DFT results

compound & system & theory & remark & result \\
\hline
hexagonal 2H-MoSe$_2$ (P63/mmc) with Se sites 2.08% occupied by F (6.7×10²⁰ dopants/cm³) & bulk layered crystal, periodic array of neutral dopants, at the undoped r2SCAN+rVV10 lattice, site symmetry m, no spin-orbit coupling & r2SCAN on r2SCAN+rVV10 geometries & not checked against measurements; another form is close in energy, and other methods may prefer it & calculated mean in-gap impurity-band position ⟨E$_{IB}$⟩ − E$_{VBM}$ (majority spin) 0.32 eV; calculated lower edge of the majority-spin in-gap impurity band relative to the VBM 0.28 eV; calculated in-gap IB maximum, E$_{max}$ − E$_v$ (majority spin) 0.34 eV; filling fraction of the dopant-induced majority-spin band in the gap 100 %; projection of the spin-up (majority) in-gap impurity band onto the F atom 5 %; contribution of the atoms neighboring F to the majority-spin in-gap impurity band 62 % \\
InGaZnO4 (R3m) with Re on 11.1% of the Ga sites (1.4×10²¹ cm⁻³) & crystal with Ga and Zn in separate layers, periodic array of neutral dopants, at the undoped r2SCAN lattice, site symmetry m, no spin-orbit coupling & TASK on r2SCAN geometries & not checked against measurements; another form is close in energy, and other methods may prefer it & calculated mean in-gap impurity-band position ⟨E$_{IB}$⟩ − E$_{VBM}$ (majority spin) 1.34 eV; calculated lower edge of the majority-spin in-gap impurity band relative to the VBM 1.09 eV; calculated in-gap IB maximum, E$_{max}$ − E$_v$ (majority spin) 1.57 eV; filling fraction of the dopant-induced majority-spin band in the gap 100 %; projection of the spin-up (majority) in-gap impurity band onto the Re atom 64 %; contribution of the atoms neighboring Re to the majority-spin in-gap impurity band 23 % \\
Ge-substituted γ-InSe (R3m, 3.12% Ge on the In site, 5.3×10²⁰ cm⁻³) & bulk layered crystal, periodic array of neutral dopants, site beside 3 Se and 1 In (in its layer's upper half, along z), at the undoped r2SCAN+rVV10 lattice, site symmetry 3m, no spin-orbit coupling & TASK on r2SCAN+rVV10 geometries & not checked against measurements; another form is close in energy, and other methods may prefer it & calculated mean in-gap impurity-band position ⟨E$_{IB}$⟩ − E$_{VBM}$ (majority spin) 1.05 eV; calculated lower edge of the majority-spin in-gap impurity band relative to the VBM 0.92 eV; calculated in-gap IB maximum, E$_{max}$ − E$_v$ (majority spin) 1.09 eV; filling fraction of the dopant-induced majority-spin band in the gap 100 %; projection of the spin-up (majority) in-gap impurity band onto the Ge atom 23 %; contribution of the atoms neighboring Ge to the majority-spin in-gap impurity band 48 % \\
heavily Mo-doped In$_2$O$_3$ (Ia-3) with 1.56% substitution on the In sublattice (4.8×10²⁰ cm⁻³) & periodic array of neutral dopants, site beside 6 O, at the undoped r2SCAN lattice, site symmetry -3, no spin-orbit coupling & TASK on r2SCAN geometries & not checked against measurements; another form is close in energy, and other methods may prefer it; dopant states pin the Fermi level, so the carrier count is an estimate & calculated mean in-gap impurity-band position ⟨E$_{IB}$⟩ − E$_{VBM}$ (majority spin) 2.63 eV; calculated lower edge of the majority-spin in-gap impurity band relative to the VBM 2.59 eV; calculated in-gap IB maximum, E$_{max}$ − E$_v$ (majority spin) 2.63 eV; filling fraction of the dopant-induced majority-spin band in the gap 100 %; projection of the spin-up (majority) in-gap impurity band onto the Mo atom 77 %; contribution of the atoms neighboring Mo to the majority-spin in-gap impurity band 11 % \\
hexagonal 2H-WS$_2$ (P63/mmc) with S sites 1% occupied by I (3.7×10²⁰ dopants/cm³) & bulk layered crystal, periodic array of neutral dopants, at the undoped r2SCAN+rVV10 lattice, no spin-orbit coupling & TASK on r2SCAN+rVV10 geometries & not checked against measurements; its carriers are neither clearly free nor bound & calculated mean in-gap impurity-band position ⟨E$_{IB}$⟩ − E$_{VBM}$ (majority spin) 1.29 eV; calculated lower edge of the majority-spin in-gap impurity band relative to the VBM 1.20 eV; calculated in-gap IB maximum, E$_{max}$ − E$_v$ (majority spin) 1.34 eV; filling fraction of the dopant-induced majority-spin band in the gap 46 %; projection of the spin-up (majority) in-gap impurity band onto the I atom 10 %; contribution of the atoms neighboring I to the majority-spin in-gap impurity band 45 % \\